Simulation summary

Crystal; Symmetry; Case; Theory; Remark; Result
thermal ALD of CoSi on Co/Si-terminated CoSi(100) from Co(Me-amd)2, then SiCl4, then H2; -; doses: 10 Pa for 2 s then 100 Pa for 10 s then 100 Pa for 10 s, with 5 s purges, Me-amd: N,N'-dimethylacetamidinate; a mean-field microkinetic model on optB88-vdW//rev-vdW-DF2 (worse than guessing on published processes); "this model missed its lab check; growth from the precursor alone may be false; the precursor already loosens a ligand as it lands; the model has no sink for the precursor's carbon, so any that stays limits growth; unlimited, CVD-like growth from an endless supply of gas, off the film's composition, with solid C favoured"; "net Co growth per cycle (400 °C) 38000 atoms/nm²; net Si growth per cycle (400 °C) 1.8 atoms/nm²"
cubic SnPd2Li; No. 225; r2SCAN-relaxed structure; LAK + Boltzmann transport with a constant mean free path; "the same calculation in r2SCAN missed its lab check; the lattice has imaginary phonons at 295 K in one or more functionals"; "apparent carrier density from the size of the mean Hall coefficient at 295 K 83.2 ×10²² cm⁻³; Hall mobility at 295 K per nm of mean free path 0.0908 cm²/(V s)"
RhI on Si-terminated RhSi(011) in the MnP structure, indexed with b < a < c; -; -; optB88-vdW//rev-vdW-DF2; the same calculation in rev-vdW-DF2 missed its lab check; formation energy (against Rh(s), HI(g) and H2(g)) -1.40 eV
clean Cu(111); -; "reaction [C2H3O2]* + AlMe3 → Me* + [C2H3O2]AlMe2* (AlMe3 = trimethylaluminium) at a full inhibitor layer of acetic acid (bound by AcOH → C2H3O2* + ½ H2; 6.7 per nm²), lateral cell area 1.48 nm², under 10 Pa of gas"; transition-state theory on optB88-vdW//r2SCAN+rVV10; "not checked against measurements; from a constrained structure, not a true saddle; the top may be a constrained point on the way into the layer; with estimated vibrations"; "Arrhenius activation energy of the reaction from the adsorbed state (250 °C) 0.40 eV; log10 of the rate constant of the reaction from the adsorbed state in s⁻¹ (250 °C) 7.7; log10 of the reverse rate constant in s⁻¹ (250 °C) -1.8; log10 of the forward rate per site in s⁻¹, ignoring the reverse reaction (250 °C) -0.2"
PtCl2(CO)2 + SiH2I2 → PtClI(CO)2 + SiH2ClI (gas-phase ligand exchange); -; -; PBE0-D3(BJ)//ωB97X-D3(BJ); not checked against measurements; reaction enthalpy at 298 K -48.8 kJ/mol
amorphous SiO2 surface bearing 4.1 OH groups per nm²; -; "MoOCl4 adsorbed on a full inhibitor layer of trimethoxy(propyl)silane (bound by Si(nPr)(OMe)3 + H* → SiC5H13O2* + CH4O; 2.8 per nm²), less one molecule per cell,, 1.45 nm² surface unit cell"; transition-state theory on r2SCAN+rVV10; "not checked against measurements; one patch of a glass that a learned potential made; the slab has a lower form; with estimated vibrations"; "Arrhenius activation energy of molecular desorption (400 °C) 0.90 eV; log10 of the prefactor of molecular desorption in s⁻¹ (400 °C) 16.6; log10 of the rate constant of molecular desorption in s⁻¹ (250 °C) 7.9; log10 of the rate constant of molecular desorption in s⁻¹ (400 °C) 9.8; log10 of the rate constant of molecular desorption in s⁻¹ (550 °C) 11.1"
gas-phase dissociation InH2Ph → InH2 + Ph; -; -; PBE0-D3(BJ)//ωB97X-D3(BJ); not checked against measurements; bond dissociation energy at 0 K 3.06 eV
gas-phase reaction SiHMe3 + NH3 → SiHMe2(NH2) + CH4; -; -; ωB97M(2)//PBE0-D3(BJ); "not checked against measurements; the barrier from the reactants' complex may be much higher"; activation enthalpy at 298 K (one step, from separated reactants) 214.5 kJ/mol